Computed values

r²SCAN ΔSCF on r²SCAN+rVV10 geometries predicts that a C atom (in C5HF6O2; bonded to 3 F and C; one of 2 alike) of reacted hexafluoroacetylacetone (enol) (split into C5HF6O2 (on Cu) and H (on O)) on bare (111) face of Cu2O (surface coverage 0.81 nm⁻²) (remark: not checked against measurements; another termination may be more stable; the surface is metastable, as it has a lower form; includes a rearrangement of the slab; other products may be lower) has an initial-state part of the C 1s shift (relative to C bonded to 3 F and C in gaseous Hhfac, a mean over 2 such atoms) of -0.02 eV.